First-principles data

[DFT (r2SCAN)] Al₂Ba₃Mg₇ (space group No. 166): ħω_p (intraband, unscreened) = 2.88 eV, lowest plasmon frequency = 9.65 eV, localised surface plasmon Q factor (−ε_1/ε_2) for 633 nm light = 0.43, solar absorptance of an opaque sample = 33 %, visible light transmittance of a 10 nm film = 27 %, spectral width of the hyperbolic regime = 0.00 eV
[r2SCAN+rVV10] Bi₈La₄Zn₃ (space group No. 121): reflectivity (450 nm) = 52 %, reflectivity (550 nm) = 51 %, reflectivity (633 nm) = 52 %, reflectivity (650 nm) = 52 %
[r2SCAN+rVV10] Ba₂Cl₂Se (space group No. 164): ab-plane hole mass = 5.1 mₑ, hole effective mass along c = 13 mₑ
[DFT (r2SCAN)] MnTa₄W₃ (space group No. 123): V_zz(Mn) = -2.82 ×10²¹ V/m², Mn quadrupolar asymmetry parameter η_Q = 0.00, Mn quadrupolar coupling magnitude = 22.5 MHz, highest ν_NQR(Mn) = 6.76 MHz
[DFT (r2SCAN)] BiIrTi₆ (space group No. 200): net magnetic moment μ = 0.00 Bohr magnetons per atom
[DFT (r2SCAN)] WRh4Pt7 (space group P-1): tungsten 5d occupation number per atom = 4.7, E_F-referenced center of mass of the occupied W 5d partial DOS = -3.84 eV, rhodium 4d occupation number per atom = 8.2, E_F-referenced center of mass of the occupied Rh 4d partial DOS = -2.78 eV, platinum 5d occupation number per atom = 8.9, E_F-referenced center of mass of the occupied Pt 5d partial DOS = -3.89 eV
[DFT (r2SCAN)] Cu₄Zn₂Zr₃ (space group No. 164): NN Cu–Zn separation = 2.48 Å, minimum Cu–Cu interatomic distance = 2.53 Å, NN Zr–Cu separation = 2.62 Å
[DFT (r2SCAN)] Al₃RhRu₂ (space group No. 123): perceptual lightness L* = 67, CIELAB a* = 3, yellowness (b*) = -3, chroma C* = 4
[r2SCAN+U] NpO₆Rb₆ (space group No. 148): cell volume per atom = 21.6 Å³ per atom
[DFT (r2SCAN)] TiFeZn (space group I4mm): NN Ti–Fe separation = 2.55 Å, NN Fe–Zn separation = 2.63 Å
[DFT (r2SCAN)] Sc2OsPt (space group Fm-3m): density of states at the Fermi level = 0.21 per eV per atom
[DFT (r2SCAN)] Mg₂Pt₉Ti (space group No. 123): G = 98.9 GPa, Young's modulus of elasticity = 258 GPa, lateral contraction ratio ν = 0.31, crystal density = 17 g cm⁻³, bulk modulus = 222 GPa, universal elastic anisotropy index = 0.35
[hybrid DFT (HSE06)] EuNb₈O₁₄ (space group No. 55): calculated bandgap energy = 0.89 eV
[DFT (r2SCAN)] BaGaSn₂ (space group No. 11): orbital-resolved DOS at E_F for Ba 5d (eV⁻¹ per Ba atom) = 0.19, orbital-resolved DOS at E_F for Ga 4s (eV⁻¹ per Ga atom) = 0.055, orbital-resolved DOS at E_F for Ga 4p (eV⁻¹ per Ga atom) = 0.20, orbital-resolved DOS at E_F for Sn 5s (eV⁻¹ per Sn atom) = 0.045, orbital-resolved DOS at E_F for Sn 5p (eV⁻¹ per Sn atom) = 0.20
[r2SCAN+U] Ba4SrFe5O15 (space group P4/mmm): orbital-resolved DOS at E_F for Ba 5d (eV⁻¹ per Ba atom) = 0.004, orbital-resolved DOS at E_F for Sr 4d (eV⁻¹ per Sr atom) = 0.004, orbital-resolved DOS at E_F for Fe 3d (eV⁻¹ per Fe atom) = 0.098, orbital-resolved DOS at E_F for O 2p (eV⁻¹ per O atom) = 0.22
[DFT (r2SCAN)] Mg₄Pd₂Zn (space group No. 123): orbital-resolved DOS at E_F for Pd 4d (eV⁻¹ per Pd atom) = 0.098, orbital-resolved DOS at E_F for Zn 3d (eV⁻¹ per Zn atom) = 0.005
[DFT (r2SCAN)] Fe₅Ga₃Sn₂ (space group No. 63): average QTAIM atomic volume of Fe = 13.0 Å3, average QTAIM atomic volume of Ga = 16.1 Å3, average QTAIM atomic volume of Sn = 20.1 Å3
[DFT (r2SCAN)] F₆PdY (space group No. 2): m* of holes at 23° from the a-axis = 9.9 mₑ, hole effective mass at 3° from the c axis = 33 mₑ
[DFT (r2SCAN)] Ca₂IrO₆Y (space group No. 14): cell volume per atom = 12.8 Å³ per atom
[DFT (r2SCAN)] Ge₂IrLa₄ (space group No. 12): elastic modulus c11 = 73.2 GPa, elastic modulus c12 = 41.9 GPa, elastic modulus c13 = 40.1 GPa, elastic modulus c22 = 105 GPa, elastic modulus c23 = 52.8 GPa, elastic modulus c33 = 101 GPa
[DFT (r2SCAN)] CoZnGa4 (space group Ibam): reflectance trough wavelength = 420 nm, dip reflectivity R_dip = 54 %
[DFT (r2SCAN)] CrK₃O₈ (space group No. 121): fully spin-polarised energy range at the top of the valence band = 0.01 eV, fully spin-polarised energy range at the bottom of the conduction band = 0.04 eV
[r2SCAN+rVV10] C₁₄H₈F₁₆I₂N₂ (space group No. 2): formation energy per atom = -0.84 eV per atom
[hybrid DFT (HSE06)] Co₂F₂MgO₈P₂ (space group No. 2): largest sphere-integrated Co moment magnitude = 3.12 μ_B, largest sphere-integrated O moment magnitude = 0.13 μ_B